Computed values

hydrogenated amorphous silicon carbide (a-SiC:H, 42 at.% H, Si40C44H60 cell), reaction Si-Si + H2 → Si-H + H-Si of one molecule with one Si-Si bond, at one 2.29 Å bond picked for a low transition state, with the attacked Si bonded to 2 C and 2 Si, and the leaving Si to 1 H, 2 C and 1 Si at angles of 94°, 107° and 116° to the bond, in the product / r2SCAN+rVV10 (remark: the glass is a bond-switching model; other bonds change too) / distance of the leaving Si from the Si under attack: 3.16 Å / interatomic distance from the attacked Si center to the attacking H of the reacting molecule: 1.51 Å / distance between the molecule's attacking and transferred hydrogen atoms: 2.51 Å / distance between the leaving Si and the transferred H: 1.49 Å